- a single Pb adatom on W(100): r2SCAN+rVV10 (remark: the program warned about an electronic state; the slab's magnetism may be an artefact) nearest-neighbor W distance at the saddle point of the minimum-barrier hop 2.84 Å, height above the topmost atom of the clean surface at the saddle point of the lowest-barrier hop 2.22 Å, Bader charge at the saddle point for the most favorable hop -0.08 e, magnitude of the adatom's Hirshfeld magnetic moment (spin only) at the easiest hop's transition state 0.00 μ_B